Compound  Space group  System  Functional  Remark  Formation energy [eV/atom]  observed
NbMoS4  Pmma  -  PBE+D3(BJ)  -  -1.08  -
Pb3Sn2Se4S  Cm  -  LDA  -  -0.48  -
K2AgP  Cmcm  -  GGA-PBEsol  -  -0.34  -
Ga2PAs  P3m1  -  PBE+D3(BJ)  doubtful: it includes the strain energy of another functional's geometry  -0.34  -
TaSnS3Se  Pm  2D slab, layer count 1  r2SCAN+rVV10  doubtful: it includes the strain energy of another functional's geometry  -0.74  -
MgZn3Cd2O6  Cm  -  GGA-PBE  -  -1.47  -
NbSSe  P6_3mc  2D slab, layer count 1  PBE+D3(BJ)  -  -0.91  -
WMoS4  Cm  2D slab, layer count 1  PBE+D3(BJ)  -  -0.90  -
beta-NaFeO2-type MgSiN2  -  -  GGA-PBE  doubtful: it includes the strain energy of another functional's geometry  -1.12  -
MgZnO2  P3m1  -  PBEsol+D3  doubtful: it includes the strain energy of another functional's geometry  -2.15  -
Ga2ScAlO6  Cm  -  GGA-PBE  -  -2.54  -
ceria (CeO2)  Fm-3m  -  r²SCAN  -  -3.78  formation enthalpy = -1088.7 kJ/mol (cerianite, 298.15 K)
Ti2SiTe6  C2/m  -  GGA-PBE  -  -0.44  -
InGa2AlSb4  Ima2  -  LDA  -  -0.10  -
Zn2GaAl2InO8  C2/m  -  PBE+D3  doubtful: it includes the strain energy of another functional's geometry  -2.16  -
Ni2GeSi  Pmn21  -  MACE-MPA-0 (machine-learned potential)  -  -0.41  -
RbKSe3  Cm  -  PBE+D3(BJ)  doubtful: it includes the strain energy of another functional's geometry  -0.83  -
Bi2In2As3Br3  Cm  -  PBE+D3  doubtful: it includes the strain energy of another functional's geometry  -0.40  -
ZrSiC2  P6_3mc  -  GGA-PBEsol  -  0.02  -
MgCdZn6O8  Cm  -  LAK  doubtful: it includes the strain energy of another functional's geometry  -1.86  -
In2AlP3  Cc  -  r²SCAN  -  -0.49  -
YLu3O6  Cm  -  r²SCAN  -  -3.80  -
Sc3AlN4  Pm-3m  -  r²SCAN  -  -1.90  -
Ga6P3Sb2As  C2  -  PET-OMAD-S (machine-learned potential)  -  -0.25  -